Al7RhRu6 (P4/mmm, tetragonal) by optB88-vdW (remark: doubtful: it includes the strain energy of another functional's geometry) => energy of formation -0.70 eV/atom
Ir2Mo (Cmcm, orthorhombic) by DFT-LDA (remark: doubtful: it includes the strain energy of another functional's geometry) => energy of formation -0.36 eV/atom
Ba2Sr6Mg (Immm) by AM05 (remark: doubtful: it includes the strain energy of another functional's geometry) => energy of formation 0.02 eV/atom
PdNb2Te6 (C2/m) by HSE06 hybrid DFT (remark: doubtful: it includes the strain energy of another functional's geometry) => energy of formation -0.53 eV/atom
ZrHf2Ba3P6 (C2/m, monoclinic) by DFT (PBEsol) => energy of formation -1.18 eV/atom
α-BiB3O6 (C2, monoclinic) by DFT (PBEsol) => energy of formation -2.23 eV/atom
Al2BAs3 (Imm2, orthorhombic) by r2SCAN meta-GGA => energy of formation -0.32 eV/atom
TiVS2 (P-31m) by DFT (PBEsol) => energy of formation -1.31 eV/atom